First-principles data

Crystal	Space group	Case	Method	Remark	Result
amorphous SiO₂ film surface with an areal OH density of 4.1/nm²	-	reaction [C2H3O2]* + HfCp(OMe)3 → OMe* + [C2H3O2]Hf(C5H5)(OMe)2 (HfCp(OMe)3 = (cyclopentadienyl)trimethoxohafnium) at a full inhibitor layer of acetic acid (bound by AcOH + OH* → C2H3O2* + H2O; 3.4 per nm²), less one molecule per cell,, 10 Pa gas pressure, 1.45 nm² cell	transition-state theory on rev-vdW-DF2//r2SCAN+rVV10	not checked against measurements; one patch of a glass that a learned potential made; the slab has a lower form; with estimated vibrations	log10 of the net rate per site in s⁻¹ at 150 °C, for this reaction in the absence of competing ones -7.7; log10 of the net rate per site in s⁻¹ at 250 °C, for this reaction in the absence of competing ones -7.2; log10 of the net rate per site in s⁻¹ at 350 °C, for this reaction in the absence of competing ones -6.8
glassy InGaZnO₄	-	H atom (of a hydroxyl; nearest O at 0.981 and 2.00 Å; its O has Ga at 1.90 Å (which has 4 O), In at 2.17 Å (5 O)) at interstitial H (charge +1; as a hydroxyl; nearest metals Ga at 2.5 Å, Ga at 2.6 Å, In at 2.6 Å, Ga at 2.9 Å and Zn at 3.1 Å)	LAK on r2SCAN geometries	such values missed their lab check, which had only other elements; a learned potential made the glass	²H quadrupole coupling C_Q (eQV_zz/h) 0.246 MHz; quadrupole asymmetry parameter η 0.13
Si₀.₅Ge₀.₅(100)(2×1) with one Cl per dimer atom	-	etch step (*Si)GeCl3 + *Si-Cl → *Si-*Si + GeCl4(g), where the two that stay were already bonded before the step (GeCl4 leaving, with a neighbour's Cl; once the site has reacted with 2 Cl2), one Ge at the site coordinated before the step to Cl at 2.17, 2.17 and 2.17 Å and Si at 2.52 Å, 1.22 nm² simulation cell	RPBE//r2SCAN+rVV10	not checked against measurements; includes the strain of a crowded layer; one random arrangement of the alloy	reaction energy to separated products at the most favourable site found -2.23 eV; E_rxn to the adsorbed product state -1.61 eV
the aqueous oxidation of the Si-C bond of SiF3-CH3 (a cluster model of a low-k organosilicate) by H2O2	-	3 further explicit waters, etchant at 1 mol/L, multistep oxidation	ωB97M-V/C-PCM//B3LYP-D4	this method missed its lab check; in ωB97M-V/SMD it lies below a neighboring minimum, so is no barrier from that side	Gibbs free energy of the first transition state (Si-O bond formation and H transfer) relative to the separated reactants at 25 °C 58.6 kJ mol⁻¹
monoclinic HfO2	P21/c	interstitial N next to interstitial N, charge +2, at a 3-fold site of O, C1 symmetry, local vibrational mode: the 4th highest of 4	DFT (r2SCAN)	-	mode kinetic energy fraction on O at 1.35 Å from the defect's N 0.31; fractional contribution of one of the defect's two nitrogen atoms to the kinetic energy of the mode 0.24; proportion of the vibrational mode's kinetic energy carried by the other atom of the defect's N pair 0.23; mode kinetic energy fraction on O at 1.31 Å from the defect's N 0.19
(0001)-oriented α-Al₂O₃ with a hydroxylated surface, 15.3 bridge-bonded OH per nm²	-	reaction O-H* + MgCp2 → O-Mg(C5H5)* + CpH (first ligand exchange), in-plane supercell area 1.37 nm²	ωB97M-V//r2SCAN+rVV10	not checked against measurements	adsorption energy before reaction (negative if bound) -1.11 eV; E(separated products) − E(separated reactants) -0.34 eV; ΔE_rxn from the separated reactants to the separated products, at the most favourable site found -1.39 eV; reaction energy from separated reactants to adsorbed products, before desorption -0.98 eV; desorption energy of the gaseous product 0.64 eV
wurtzite GaN doped with 41.7% Sc on the cation sites	-	(0001) film, 0% epitaxial strain, one Ga₂₈Sc₂₀N₄₈ SQS supercell	DFT (r2SCAN)	not checked against measurements	cell parameter a 3.337 Å; lattice constant c 5.203 Å
Al5 cluster on Ag(111)	-	most stable configuration found, no reaction with the surface	r2SCAN+rVV10	this method missed its lab check	binding energy per atom relative to isolated adatoms (positive = bound) 0.73 eV; energy to remove one atom from the cluster as an isolated adatom 1.15 eV; excess energy per atom relative to the bulk metal 0.37 eV; average energy per atom needed to remove all atoms of the cluster from the surface to vacuum as free atoms 3.37 eV; energy required to break up into separate 3- and 2-atom clusters on the surface 1.47 eV
amorphous indium gallium zinc oxide with an atomic ratio of In:Ga:Zn = 4:2:3	-	O atom (bonded to 4 In at 2.08 to 2.19 Å), sample 2, generated by quenching, no defect introduced	DFT (r2SCAN)	such values missed their lab check; a learned potential made the glass	C_Q(¹⁷O) 1.14 MHz; quadrupole asymmetry parameter η 0.30
vapor-phase elimination of atomic F from IrF₄ to give IrF₃	-	-	PBE0-D3(BJ)//ωB97X-D3(BJ)	not checked against measurements	bond dissociation energy D_0 3.86 eV
O₂* → 2 O* on EtCp-precovered Ru(0001) (1.9 EtCp/nm²)	-	slab cell with a surface area of 1.59 nm²	optB88-vdW//rev-vdW-DF2	not checked against measurements; an adsorbed state may be short-lived	ΔE of reaction with adsorbates at infinite separation -3.39 eV
clean (110) surface of tungsten	-	reaction CH3O3S* + H2O → MeSO3H + OH* at a full inhibitor layer of methanesulfonic acid (bound by MeSO3H → CH3SO3* + ½ H2; 6.1 per nm²), in-plane cell area 1.48 nm²	RPBE//r2SCAN+rVV10	r2SCAN+rVV10 missed its lab check on layers' densities and losses; a higher saddle may lie on the way; a lower path may exist; includes a rearrangement of the surface; the top comes before the co-reactant splits	activation energy from the adsorbed state 2.97 eV